Calculated properties

The (010) surface of HfPtSi2 (Pmc21) (13.6 Å film) was studied in optB88-vdW, where its work function equals 3.68 eV.
Within PBEsol, the (10-10) surface of HfTa2C3 (P-3m1) (8.3 Å film) is found to have a work function of 4.52 eV.
Within PBE, a (110)-oriented orthorhombic ReMoS2Te2 surface (Imm2, No. 44) (5.1 Å thick layer) is found to have a work function of 4.62 eV.
Within LDA, a 2D form of monoclinic PdTa2S6 (C2/m, No. 12) (1L nanosheet) is found to have a work function of 5.81 eV.
Within r2SCAN, a (10-10)-oriented 3R-GaAgO2 surface (3.5 Å thick layer) is found to have a work function of 6.00 eV.
Within LDA, a (101)-oriented tetragonal Pt3Co2Rh surface (P4/mmm, No. 123) (10.6 Å thick layer) is found to have a work function of 5.03 eV.
Within r2SCAN, C substituting for P (site 1 of 2) in a sheet of Ge4P2BrCl (25% C) (remark: doubtful) is found to have a work function of 5.35 eV.
a (110)-oriented orthorhombic CuAuPtCo surface (Pmm2, No. 25) (8.9 Å thick layer) was studied in PBEsol, where its work function equals 5.13 eV.